Calculated properties

Ca$_{3}$O(OH)$_{4}$ (space group R$\bar{3}$m); vdW-DF-cx; theoretical band gap 4.12 eV
LiBe$_{2}$AlO$_{4}$ (space group R$\bar{3}$m); r2SCAN meta-GGA; density 3.22 g/cm³; energy above competing phases 35 meV/atom; cohesive energy 5.95 eV/atom
Li$_{7}$Pd$_{4}$H$_{6}$ (space group I4/mmm), treated as non-magnetic; r2SCAN meta-GGA; theoretical band gap 0.00 eV
CaGaSi (space group I4$_{1}$md); r2SCAN meta-GGA; net magnetic moment 0.00 μB/atom
CsCaAl$_{6}$Ge$_{2}$ (space group P4/mmm), (001) face; DFT (PBE); work function 1.38 eV
TmCu2ScS4 (space group P2/m); r2SCAN meta-GGA; mean surface energy of the equilibrium shape 0.47 J/m²; share of the equilibrium shape on its main form of face 42 %; flatness of the equilibrium shape 1.23; elongation of the equilibrium shape 1.04; sphericity of the equilibrium shape 0.86; formation energy of a 5 nm particle -1.454 eV per atom
zinc-blende SiC(111) with 66.7% H and 33.3% Br coverage on the C face; VASP (PBE); grafting energy 0.252 eV per site; ionisation potential 5.35 eV; electron affinity 4.00 eV
0.97 µm of Ga3InP4, doped to 1e16 cm⁻³; PBE bands matched to HSE06, with golden-rule ionisation and PBE phonon scattering in an energy-diffusion equation; field at which holes ionise 10⁴ times per cm 0.503 MV/cm
Ni$_{11}$Bi$_{3}$As$_{10}$ (space group R$\bar{3}$m); r2SCAN meta-GGA; density 8.61 g/cm³; energy above competing phases 36 meV/atom; cohesive energy 3.84 eV/atom; states at Fermi level 0.45 per eV per atom
Ir$_{2}$InP$_{2}$ (space group I4/mmm), (001) face; r2SCAN+rVV10; surface energy 0.32 J/m2
In2O3: In2O3 with 4 O added, in charge state −2, structure 9fc559; our DFT code (PBEsol); energy from the start 0.36 eV
10^20.5 cm⁻³ Li-doped ZnTe from growth at 1000 °C and anion share 1; HSE (33% exact exchange) defect energies in mass action; log10 of the holes per cm³ 19.74